Crystal, Space group, experiment, Theory, Result
orthorhombic cesium nickel arsenide Cs2NiAs2, #63, -, r²SCAN, ρ_calc 4.76 g/cc; energy above the convex hull of competing phases 202 meV/atom; E_coh per atom 2.69 eV per atom; DOS at E_F 0.43 per eV per atom
tetragonal LuSbO4, #88, -, r²SCAN, ρ_calc 8.26 g/cc; E_coh per atom 5.58 eV per atom
monoclinic NaYSi2O4(OH)4, #4, -, r2SCAN+rVV10, ρ_calc 3.30 g/cc; energy above the convex hull of competing phases 1 meV/atom; E_coh per atom 5.36 eV per atom
LaRh4P12, Im-3, -, r²SCAN, ρ_calc 5.75 g/cc; energy above the convex hull of competing phases 95 meV/atom; E_coh per atom 4.62 eV per atom; DOS at E_F 0.59 per eV per atom
monoclinic lithium chromium oxide Li3Cr2O5, #5, -, r2SCAN+U, ρ_calc 4.02 g/cc; energy above the convex hull of competing phases 32 meV/atom
orthorhombic BaP2N4, #44, -, GGA-PBE, ρ_calc 4.49 g/cc; E_coh per atom 5.07 eV per atom
rhombohedral uranium molybdenum carbide UMoC, #166, -, r²SCAN, ρ_calc 13.22 g/cc; E_coh per atom 6.20 eV per atom; DOS at E_F 0.942 per eV per atom
Te, F222, Te (P3121): cohesive energy = 47 kcal/mol; Te (rhombic): density = 6.24 g/cm³ (293 K), GGA-PBE, ρ_calc 6.39 g/cc; energy above the convex hull of competing phases 59 meV/atom; E_coh per atom 2.36 eV per atom; DOS at E_F 0.48 per eV per atom
layered hexagonal MgMoN2, -, -, r²SCAN, ρ_calc 6.38 g/cc; energy above the convex hull of competing phases -228 meV/atom; E_coh per atom 5.30 eV per atom
NaMn2F7, C2/c, -, GGA-PBE, ρ_calc 2.88 g/cc; energy above the convex hull of competing phases 24 meV/atom; E_coh per atom 4.22 eV per atom; DOS at E_F 0.02 per eV per atom
rhombohedral cobalt hexafluorozirconate, -, -, r²SCAN, ρ_calc 3.66 g/cc; energy above the convex hull of competing phases 23 meV/atom; E_coh per atom 5.31 eV per atom
Li3CrF6, P-31m, -, r2SCAN+U, ρ_calc 2.74 g/cc; energy above the convex hull of competing phases 81 meV/atom